DFT results

rev-vdW-DF2 run on SiHI₂ surface species on the mixed Ni–Si termination of NiSi(111) with cyclopentadienyl (Cp) preadsorbed at an areal density of 1.9 nm⁻², periodic surface cell of 1.54 square nanometres finished: closest Si(ads)–Ni(surf) contact = 2.21 Å, shortest bond from adsorbate Si to surface Si = 2.92 Å, closest I(ads)–Si(surf) contact = 2.91 Å, longest I–Si bond in the adsorbed species = 2.65 Å, d(Si–H) in the adsorbate = 1.51 Å
rev-vdW-DF2 run on cyclo[C(CH₂CH₃)(SiCl)CHCHCHCH] on the Ni termination of δ-Ni₂Si(100) (cell axes b < a < c) finished: closest Si(ads)–Ni(surf) contact = 2.31 Å, shortest bond from adsorbate Si to surface Si = 2.65 Å, closest C(ads)–Ni(surf) contact = 2.07 Å, longest carbon-carbon bond length in the adsorbate = 1.55 Å, d(C–Si) in the adsorbate = 1.95 Å, d(Si–Cl) in the adsorbate = 2.15 Å
rev-vdW-DF2 run on SiH2(NMe2)2 adsorbed on bare NiAl(110), undissociated, 1.08 molecules/nm² finished: shortest bond length between an Si atom of the adsorbate and an Ni atom of the surface = 2.29 Å